Calculated properties

Formula & Space group & System & Functional & Result \\
\hline
Hg$_4$S$_3$Te & P$\bar{4}$m2 & - & GGA-PBEsol & frequency of the lowest Γ-point optical mode (negative values denote imaginary frequencies) 14.01 cm-1; direction-averaged lattice contribution to the thermal conductivity at 300 K 0.573 W/mK; lattice thermal conductivity perpendicular to the c axis at 300 K 0.620 W/mK; lattice thermal conductivity (κ$_{xx}$ + κ$_{yy}$ + κ$_{zz}$)/3 at 300 K with one isotope per element 0.575 W/mK \\
Ga$_5$N$_2$AsSb$_2$ & Cm & - & PET-MAD-S 1.6 (machine-learned potential) & frequency of the lowest Γ-point optical mode (negative values denote imaginary frequencies) 59.42 cm-1 \\
HfNb$_2$N & P4/nmm & - & HSE & frequency of the lowest Γ-point optical mode (negative values denote imaginary frequencies) 75.03 cm-1 \\
CuAuAg$_4$ & C2/m & - & HSE & frequency of the lowest Γ-point optical mode (negative values denote imaginary frequencies) 56.47 cm-1 \\
Cd$_4$ZnSSe$_4$ & R3m & - & Stillinger-Weber (force field) & frequency of the lowest Γ-point optical mode (negative values denote imaginary frequencies) 40.40 cm-1 \\
Pb$_3$SnO$_6$ & R$\bar{3}$ & +2% uniaxial strain along [11-20], other dimensions held & GGA-PBEsol & frequency of the lowest Γ-point optical mode (negative values denote imaginary frequencies) 70.67 cm-1 \\
titanium orthosilicate (TiSiO$_4$) & Pnc2 & - & GGA-PBEsol & frequency of the lowest Γ-point optical mode (negative values denote imaginary frequencies) 176.7 cm-1; ε$_∞$ (isotropic average) 5.641; direction-averaged lattice contribution to the thermal conductivity at 300 K 10.57 W/mK; lattice thermal conductivity (κ$_{xx}$ + κ$_{yy}$ + κ$_{zz}$)/3 at 300 K with one isotope per element 10.63 W/mK; directionally averaged long-wavelength refractive index 2.375 \\
LiNbOsSi & F-43m & - & SevenNet-l3i5+D3(BJ) (machine-learned potential) & frequency of the lowest Γ-point optical mode (negative values denote imaginary frequencies) 159.8 cm-1 \\
MoPt$_2$Se$_4$Te$_2$ & C2/m & - & r2SCAN+rVV10 & frequency of the lowest Γ-point optical mode (negative values denote imaginary frequencies) 49.03 cm-1 \\
CaMgTe$_2$ & R$\bar{3}$m & - & MACE-MPA-0 (machine-learned potential) & frequency of the lowest Γ-point optical mode (negative values denote imaginary frequencies) 72.65 cm-1 \\
AgCuF6 & P312 & +3.6% shear strain between [11-20] and [1-100] & HISS & frequency of the lowest Γ-point optical mode (negative values denote imaginary frequencies) 148.0 cm-1 \\
Rh$_2$CdLi$_3$ & Cmmm & - & r²SCAN & frequency of the lowest Γ-point optical mode (negative values denote imaginary frequencies) -109.8 cm-1 \\
FeCo$_4$Pd & P3m1 & - & GGA-PBEsol & frequency of the lowest Γ-point optical mode (negative values denote imaginary frequencies) -44.97 cm-1 \\
InAl$_4$P$_3$As$_2$ & Imm2 & -2.4% biaxial strain in the (001) plane & SevenNet-l3i5 (machine-learned potential) & frequency of the lowest Γ-point optical mode (negative values denote imaginary frequencies) 63.09 cm-1 \\
MgHg$_2$S$_3$ & Cc & - & r²SCAN & frequency of the lowest Γ-point optical mode (negative values denote imaginary frequencies) 22.19 cm-1 \\
phosphorus (P) & R$\bar{3}$m & - & PET-OMat-S+D3(BJ) (machine-learned potential) & frequency of the lowest Γ-point optical mode (negative values denote imaginary frequencies) 64.88 cm-1 \\